DFT results

According to PBE0@PBE, a 2D form of ordered In<sub>0.5</sub>Ga<sub>0.5</sub>S<sub>0.5</sub>Se<sub>0.5</sub> (strained -1% along both in-plane axes) has a computed smallest direct gap of 3.459 eV.
According to PBEsol, Sc2O3 in R3m has an energy relative to the Pna21 structure of 50.08 meV/atom.
According to LDA, AlBN<sub>2</sub> in P3m1 (remark: doubtful: it includes the strain energy of another functional's geometry) has a formation energy of -0.9 eV per atom.
According to PBE+D3(BJ), MoSeTe in R3m (+1.2% biaxial strain in the (0001) plane) has a lattice constant a of 3.429 Å, a lattice constant c of 19.43 Å, a density of 7.616 g/cm³, a mean distance to the nearest neighbour of 2.601 Å, a shortest distance from Mo to its first shell of neighbours of 2.545 Å and a longest distance from Mo to its first shell of neighbours of 2.713 Å.
According to r2SCAN, Li<sub>2</sub>MnNb<sub>2</sub>O<sub>7</sub> in I4/mmm has a largest spin moment on one atom of 4.630 μB.
At the PBE+D3(BJ) level, SbAlSeTe<sub>2</sub> in R3m shows a volume of 27 Å³ per atom.
According to PBE, La<sub>2</sub>PbZrO<sub>6</sub> in R-3 has a formation energy of -2.8 eV per atom.
At the PW91 level, B2 ScPt in Pm-3m shows a density of states within about 0.2 eV of the Fermi level of 0.634 states/eV per atom and a mean Fermi velocity of 6.808 10⁵ m/s.
According to PBEsol, SnZn<sub>2</sub>O<sub>3</sub> in I-4m2 has a computed band gap of 0.0 eV.
At the PBEsol level, a sheet of ScInSb2S6 (remark: doubtful) shows an ionization potential of 5.7 eV.
At the PBEsol level, CuCoOS in Cm shows a net magnetic moment of 0.0 μB per atom.
In the lab, LiTaO3 (phase not stated) shows a static permittivity of 43.4 (single crystal, 298 K, free (unclamped)). According to PBE, ilmenite-type LiTaO3 in R-3 has a static dielectric constant of 23.
At the LDA level, AsGa<sub>2</sub>AlN<sub>4</sub> in Pm shows a mean electron effective mass of 0.43 electron masses.
At the PBE level, NaMgAs in P4/nmm ((001) in-plane biaxial strain of +1.2%) shows an energy relative to the unstrained cell of 1.192 meV/atom and a mean in-plane stress, positive in tension of 0.790 GPa.
According to PBE0, Pb2GeSe3 in P-3m1 (+1% biaxial strain in the (10-10) plane) has a computed band gap of 0.0 eV.
According to PET-MAD-S 1.6 (machine-learned potential), ScGa<sub>2</sub>B<sub>3</sub>N<sub>6</sub> in Cm has a lowest optical phonon at the zone centre (negative if imaginary) of -126.3 cm⁻¹.
According to PBEsol, Ag5PS4I2 in Amm2 (+2% biaxial strain in the (001) plane, other dimensions held) has an energy relative to the unstrained cell of 6.429 meV/atom and a mean in-plane stress, positive in tension of 2.141 GPa.
At the PBE level, Zr<sub>2</sub>CoAsP in P6<sub>3</sub>/mmc shows a volume of 17 Å³ per atom.
At the PET-MAD-S 1.6 (machine-learned potential) level, In<sub>5</sub>GaP<sub>3</sub>As<sub>3</sub> in Cm shows a lowest optical phonon at the zone centre (negative if imaginary) of 49.87 cm⁻¹.
According to LDA, arsenic sulfoiodide (AsSI) in Pnma ((001) in-plane biaxial strain of -1%) has a computed smallest direct gap of 1.469 eV.
According to r2SCAN, CaLaAuSi3 in Amm2 (-1.5% biaxial strain in the (001) plane) has a computed band gap of 0.0 eV.
According to WC, AgCu<sub>2</sub>Ge in F-43m (6 GPa) has a computed band gap of 0.0 eV.
According to PBEsol, CeYCo<sub>6</sub>B<sub>4</sub> in P6/mmm ((0001) in-plane biaxial strain of +3%) has a strain normal to the (0001) plane of -2.896 %.
At the GLLB-SC level, GeSi<sub>2</sub>O<sub>6</sub> in C2/c shows a hole mass (harmonic mean over directions) of 2.445 m_e.